Computed values

Q: What does r²SCAN give for dicalcium uranate (P21/c)?
A: The bulk-to-shear modulus ratio is 2.75, the P-wave velocity V_P is 5.10 km s⁻¹, the shear wave velocity is 2.52 km s⁻¹, the mean sound velocity v_m is 2.83 km s⁻¹, the Debye temperature T_D is 345 K and the glass limit of κ_lat is 0.95 W/(m K).

Task: estimate the r²SCAN result for SnAuCaSr (F-43m).
Answer: Sr 4d partial density of states at the Fermi level per eV per Sr atom 0.37, Ca 3d partial density of states at the Fermi level per eV per Ca atom 0.34, Au 5d partial density of states at the Fermi level per eV per Au atom 0.11, Sn 5s partial density of states at the Fermi level per eV per Sn atom 0.014 and Sn 5p partial density of states at the Fermi level per eV per Sn atom 1.11

Task: estimate the r2SCAN+rVV10 result for BiBa2Sb2 (Immm) (remark: metallic, and in good metals electrons carry most of the heat).
Answer: κ_e at 300 K (Wiedemann–Franz, PBEsol+SOC) 7.1 W/(m K), bulk-to-shear modulus ratio 2.06, P-wave velocity V_P 3.15 km s⁻¹, shear wave velocity 1.71 km s⁻¹, mean sound velocity v_m 1.91 km s⁻¹, Debye temperature T_D 171 K and glass limit of κ_lat 0.33 W/(m K)

Task: estimate the HSE result for Gd2H4Te (R-3m).
Answer: computed minimum direct band gap 2.30 eV and computed E_g (with SOC) 1.88 eV

Measurements on Ba5Sb4 (Gd5Si4 type, Pnma) find a density of 5.37 g/cm³ (X-ray density, X-ray diffraction).
Task: estimate the r2SCAN+rVV10 result for Ba5Sb4 (Cmce).
Answer: energy above the convex hull 0.0 meV per atom, cohesive energy E_c 3.79 eV atom⁻¹, ρ_calc 5.32 g/cm^3 and SOC-corrected formation energy -1.319 eV atom⁻¹

Q: What does r2SCAN shifted to the HSE06 gap give for Y2SeF4 (R-3m)?
A: The optical absorption edge at 1 μm⁻¹ (direct transitions only) is 4.30 eV, the computed absorption onset energy minus bandgap is 0.04 eV, the optical absorption edge at 10 μm⁻¹ (direct transitions only) is 4.66 eV, the coefficient of direct absorption for 589 nm light is 0.00 per μm and the photovoltaic efficiency limit of a 0.5 μm film from direct optical transitions is 0.0 %.

Task: estimate the r2SCAN+rVV10 shifted to the HSE06 gap result for MnN2O2 (P21/m).
Answer: optical absorption edge at 1 μm⁻¹ (direct transitions only) 4.00 eV, computed absorption onset energy minus bandgap 0.10 eV, optical absorption edge at 10 μm⁻¹ (direct transitions only) 4.29 eV, coefficient of direct absorption for 589 nm light 0.00 per μm and photovoltaic efficiency limit of a 0.5 μm film from direct optical transitions 0.0 %

Q: What does r²SCAN give for FeSc6As2 (P-62m)?
A: The average volume per atom is 20.0 Å³ per atom.

Q: What does r2SCAN+rVV10 give for Ga2TlCsCl8 (R-3)?
A: The in-plane (ab) electron effective mass is 0.57 m_e and the electron effective mass along c is 0.73 m_e.

Task: estimate the r²SCAN result for Ti2TaIr3 (Pmma).
Answer: CIELAB lightness 78, a* coordinate in CIELAB color space 2, CIE b* -1 and chroma C* 2

Q: What does r²SCAN give for SrRuPdAs2 (I-4m2)?
A: The magnitude of the Ru quadrupole coupling constant is 22.2 MHz, the highest pure quadrupole resonance frequency of ruthenium is 6.65 MHz, the V_zz at the As nucleus is 4.59 ×10²¹ V/m², the η_Q(As) is 0.07, the magnitude of the As quadrupole coupling constant is 34.5 MHz and the highest pure quadrupole resonance frequency of arsenic is 17.3 MHz.

Q: What does r²SCAN give for YNi3Al2 (P6/mmm)?
A: The average volume per atom is 14.7 Å³ per atom.

Task: estimate the r2SCAN+rVV10 result for PdNaRbSb2 (Cmcm).
Answer: reflectivity at 450 nm 42 %, reflectivity at 550 nm 55 %, reflectivity at 633 nm 55 % and reflectivity at 650 nm 54 %

Q: What does r²SCAN give for MgZn3Al (P21/m)?
A: The average volume per atom is 16.3 Å³ per atom.

Task: estimate the r2SCAN+U result for Pu3SrRb4O12 (Im-3m).
Answer: μ_0M 0.21 T

Q: What does r²SCAN give for Rh3ScC (Pm-3m)?
A: The V_zz at the Sc nucleus is 0.00 ×10²¹ V/m², the V_zz at the Rh nucleus is 0.38 ×10²¹ V/m², the η_Q(Rh) is 0.00 and the V_zz at the C nucleus is 0.00 ×10²¹ V/m².

Q: What does r2SCAN+U give for MoSbO5 (P21/c)?
A: The Mo 4d orbital occupancy per atom is 3.5, the normalized first moment of the occupied Mo 4d projected density of states about the VBM is -4.23 eV, the Sb 5s orbital occupancy per atom is 0.6, the normalized first moment of the occupied Sb 5s projected density of states about the VBM is -9.24 eV, the Sb 5p orbital occupancy per atom is 1.0 and the normalized first moment of the occupied Sb 5p projected density of states about the VBM is -5.93 eV.

Q: What does r2SCAN+rVV10 give for C2H4N6O2 (C2/c)?
A: The ⟨V_Bader⟩(C) is 7.1 Å³, the ⟨V_Bader⟩(H) is 2.9 Å³, the ⟨V_Bader⟩(O) is 15.3 Å³ and the ⟨V_Bader⟩(N) is 11.9 Å³.

Q: What does r2SCAN shifted to the HSE06 gap give for Cr8Co3NiS16 (R3m)?
A: The refractive index perpendicular to the c axis at 589 nm is 3.67 and the refractive index along the c axis at 589 nm is 3.77.

Task: estimate the HSE result for Ba4Sb2O9 (P63/m).
Answer: computed E_gap 4.91 eV

Q: What does r2SCAN+rVV10 give for C28H30MnN6O8S2 (P-1)?
A: The C 2p orbital occupancy per atom is 2.5, the normalized first moment of the occupied C 2p projected density of states about the VBM is -6.40 eV, the O 2p orbital occupancy per atom is 4.5, the normalized first moment of the occupied O 2p projected density of states about the VBM is -5.32 eV, the S 3p orbital occupancy per atom is 4.4 and the normalized first moment of the occupied S 3p projected density of states about the VBM is -2.95 eV.

Q: What does r²SCAN give for La2Cu3Zn6 (P-62m)?
A: The ⟨V_Bader⟩(La) is 22.6 Å³, the ⟨V_Bader⟩(Cu) is 17.9 Å³ and the ⟨V_Bader⟩(Zn) is 17.0 Å³.

Task: estimate the r²SCAN result for TiInSr2S5 (Cmc21).
Answer: maximum local spin magnetic moment μ_spin within a sphere 0.80 Bohr magnetons, average spin splitting in the highest 1 eV of occupied states 0.001 eV, average spin splitting within 1 eV above the conduction band minimum 0.005 eV and altermagnetic stabilisation energy, min E_other − min E_AM -0.1 meV per magnetic atom

Q: What does r²SCAN give for AuPd6Ba12 (Im-3)?
A: The stiffness matrix element C11 is 31.3 GPa, the stiffness matrix element C12 is 8.0 GPa and the stiffness matrix element C44 is 6.5 GPa.